First-principles data

compound  space group  case  method  result  experiment
InTe  -  sheet  PBE+D3(BJ)  a 4.308 Å; mean distance to the closest neighbouring atom 2.823 Å; thickness between the outermost atoms 5.609 Å  -
Al2PbGeI2  -  sheet, two layers, parallel, I over Pb  PBE+D3(BJ)  a 4.000 Å; mean distance to the closest neighbouring atom 2.828 Å; thickness between the outermost atoms 20.66 Å; spacing d between monolayer centers in the bilayer 12.02 Å  -
LuTlPI  -  sheet, parallel bilayer, Tl-on-Lu stacking  rev-vdW-DF2  a 4.051 Å; mean distance to the closest neighbouring atom 2.862 Å; thickness between the outermost atoms 13.79 Å; spacing d between monolayer centers in the bilayer 8.598 Å  -
PbI2  -  sheet, double layer, interlayer rotation 180°, I over a subsurface I site  r²SCAN+D3(BJ)  a 4.583 Å; mean distance to the closest neighbouring atom 3.244 Å; thickness between the outermost atoms 10.87 Å; spacing d between monolayer centers in the bilayer 7.109 Å  -
TiSeTe  -  sheet, bilayer, 180° twist, Se on top of Te  PBE+D3(BJ)  a 3.575 Å; mean distance to the closest neighbouring atom 2.608 Å; thickness between the outermost atoms 10.22 Å; spacing d between monolayer centers in the bilayer 6.904 Å  -
cubic AlN  F-43m, cubic  -  PBE  a 4.401 Å; D_calc 3.194 g cm⁻³; mean distance to the closest neighbouring atom 1.906 Å; average distance from Al to its 4 nearest neighbors 1.906 Å  a = 4.38 Å (zincblende, 298 K); AlN (P63mc): density 3.23 g/cm³ (typical polycrystalline ceramic)
NbNBr  -  sheet, parallel bilayer, Br-on-N stacking  PBE+D3(BJ)  a 3.295 Å; mean distance to the closest neighbouring atom 2.279 Å; thickness between the outermost atoms 8.613 Å; spacing d between monolayer centers in the bilayer 5.879 Å  -
InSbTe3  -  sheet, double layer, interlayer rotation 180°, Te over a subsurface Te site  PBE+D3(BJ)  a 4.257 Å; mean distance to the closest neighbouring atom 2.979 Å; thickness between the outermost atoms 17.03 Å; spacing d between monolayer centers in the bilayer 9.913 Å  -